* reaction N2H4* + F* → NH2NH* + HF* on the Mo(111) surface: harmonic transition-state theory on RPBE//rev-vdW-DF2 (remark: a lower minimum lies just before the saddle) log10 of the forward rate constant in s⁻¹ (200 °C, per site at unit coverages) 5.7, log10 of the forward rate constant in s⁻¹ (300 °C, per site at unit coverages) 6.9, log10 of the forward rate constant in s⁻¹ (400 °C, per site at unit coverages) 7.7
* Sn-doped t-Hf0.5Zr0.5O2 (P42/nmc, 6.25% Sn on cation sites), epitaxially strained to the (111) plane of the polar phase at 0% biaxial strain, in its own lowest-energy orientation, single Hf15Zr15Sn2O64 SQS: LDA (remark: not checked against measurements) shortest edge of the pseudocubic cell 5.017 Å, middle edge of the pseudocubic cell 5.021 Å, longest edge of the pseudocubic cell 5.134 Å
* α-cristobalite SiO2(101) with 4.9 single silanols per nm², Hf atom (in CH4Cl2HfN; bonded to N and 2 Cl, and to 2 O of the surface) of the adsorbed product of the step O-HfCl3* + MeNH2 → O-HfCl2(NHMe)* + HCl (earlier: HfCl4 binds at O-H and loses Cl as HCl), coverage 0.61 per nm²: r²SCAN ΔSCF on r²SCAN+rVV10 geometries (remark: its lab check passed, but had no case like this; its calibration, in a metal, may not carry over; the product may have lower forms; less sure for a transition metal in a compound) core-level Hf 4f7/2 binding energy (from the vacuum level of the adsorbate-free surface, calibrated to one measured line) 22.85 eV
* oxygen vacancy in amorphous mixed In–Ga oxide, metal ratio In:Ga = 3:1, simulation cell of 180 atoms, sample ID 6: HISS (remark: a learned potential made the glass; not checked against measurements; corrected for the glass's own relaxation) long-range migration barrier from the deepest site (charge +2) 1.35 eV
* SiO2/Si(001) interface at a compressive biaxial strain of 1.5%, Si atom (bonded to 4 Si at 2.32 to 2.34 Å; 2.8 Å from the defect's centre; 7.7 Å into the Si from the interface) at interstitial H (charge +1; 8.1 Å into the Si from the interface) in a stack: HSE06 (remark: one small model of the interface) intrinsic-atomic-orbital (IAO) charge of Si (ground state) 0.00 e
* the reaction Al(acac)(CH3)* → Al(acac)* + CH3* on Co(0001), acac: acetylacetonate: rev-vdW-DF2 (remark: this method puts whole depositions too far uphill) reaction energy (each species adsorbed separately) 0.04 eV
* ScAl7N8 (space group Cm), interstitial Mg, an ordered alloy: r²SCAN (remark: this charge state isn't settled) Bader charge of the Mg atom (defect charge +2) 1.68 e, Bader charge of the Mg atom (defect charge -1) 1.65 e
* 4H-CSi, pair made of a C vacancy and a Si antisite on the C site (V_C–Si_C), 4H polytype, +2 charge state, C1 symmetry: PBEsol at r²SCAN's lattice mean distance from Si to 4 Si neighbours (for the defect's Si) 2.185 Å
* AlH(acac) adsorbed on Al-terminated θ-CuAl2(001), acac: acetylacetonate: rev-vdW-DF2 (remark: the surface itself rearranges) work function change on adsorption (one adsorbate per 1.46 nm²) -0.11 eV, highest harmonic wavenumber of the adsorbate 3067 cm-1
* gaseous CF3CF=CHF, name: (Z)-1,2,3,3,3-pentafluoropropene: ωB97M-V//ωB97X-D3(BJ) (remark: not checked against measurements; the ion is twisted about the double bond; the ion is at best metastable) anion vertical detachment energy 1.52 eV
* RhCl(CO) adsorbed on Rh(111) precovered with 4.0 I per nm², 1.01 nm² cell: rev-vdW-DF2 shortest bond from adsorbate Rh to surface Rh 2.50 Å, shortest bond from adsorbate C to surface Rh 2.00 Å, shortest bond from adsorbate Cl to surface Rh 2.44 Å, Rh-C bond length within the adsorbate 1.95 Å, C-O bond length within the adsorbate 1.19 Å, Rh-Cl bond length within the adsorbate 2.39 Å
* amorphous GaZnO_x (Ga/Zn = 5/1), interstitial H (charge 0; as H on metal; nearest metals Zn at 1.9 Å, Ga at 1.9 Å, Ga at 2.2 Å, Ga at 2.9 Å and Zn at 2.9 Å): r²SCAN (remark: not checked against measurements; a learned potential made the glass; this form is never the stable one in HSE06) standard deviation of the whole ESR pattern from In, Ga and H hyperfine splittings 19.6 mT, standard deviation of the whole ESR pattern from In, Ga and H hyperfine splittings (without the nucleus that adds most) 4.3 mT, participation ratio of the spin (as a share of a cell of about 170 atoms) 0.031
* wurtzite-type GaN with scandium substituted on 8.33% of the cation sites, (0001) layer biaxially strained by +2%, one quasi-random Ga44Sc4N48 structure, one polar domain: r²SCAN (remark: the same calculation in r2SCAN+rVV10 missed its lab check) piezoelectric constant d33,f of a clamped film (along its normal) 4.08 pm/V
* freestanding HfO2 membrane with (111) faces and 5 cation layers, derived from the polar oIII polymorph (Pca2_1), polar axis c, in-plane lattice relaxed, with areas as cut, with 1 × (OH⁻ added on the positive face and H⁺ added on the negative face) per 45 Å² cell: LDA on r²SCAN+rVV10 geometries (remark: not checked against measurements; sensitive to the arrangement of H) vacuum level at the polarization's positive face minus that at its negative face 0.04 eV
* In-Ga-Zn oxide (amorphous, 2:1:1 metal atomic ratio), 9 non-hydroxyl O atoms (those within 4 Å of the defect) at interstitial H (charge +1; as a hydroxyl; nearest metals Ga at 2.5 Å, In at 2.7 Å, In at 3.0 Å, In at 3.3 Å and Zn at 3.5 Å): r²SCAN (remark: not checked against measurements; a learned potential made the glass; without the cell's charged background, about 0.2 eV higher per unit of positive charge) mean initial-state O 1s binding-energy shift (relative to the same atoms without the defect) 0.12 eV
* amorphous InGaZnO4 of low density (5.53 g/cm³), 11 O atoms (those within 4 Å of the defect) at an O vacancy (charge 0; the missing O was bonded to 2 In and 2 Ga; nearest metals Ga at 1.7 Å, In at 1.8 Å, In at 2.4 Å, Ga at 2.5 Å and In at 3.3 Å): r²SCAN (remark: not checked against measurements; a learned potential made the glass) mean initial-state O 1s binding-energy shift (relative to the same atoms without the defect) -0.08 eV